DFT results

According to transition-state theory on HSE06-D3(BJ)//r2SCAN+rVV10, the reaction O-H* + MoO2Cl2 → O-MoO2Cl* + HCl at a full inhibitor layer of (dimethylamino)trimethylsilane (bound by SiMe3(NMe2) + H* → SiC3H9* + C2H7N; 3.1 per nm²), less one molecule per cell, on surface-hydroxylated ($\bar{1}$11)-oriented monoclinic HfO$_2$ carrying 2.3 terminally bound and 2.3 bridged OH per nm² (1.31 nm² supercell, gas pressure 10 Pa) (remark: not checked against measurements; a lower path may exist; from a constrained structure, not a true saddle; the reference layer relaxed to a lower form; the top may be a constrained point on the way into the layer; with estimated vibrations) has a log10 of the net turnover frequency in s⁻¹ at 250 °C, neglecting competing reactions of -4.8, a log10 of the net turnover frequency in s⁻¹ at 400 °C, neglecting competing reactions of -0.9 and a log10 of the net turnover frequency in s⁻¹ at 550 °C, neglecting competing reactions of 0.7.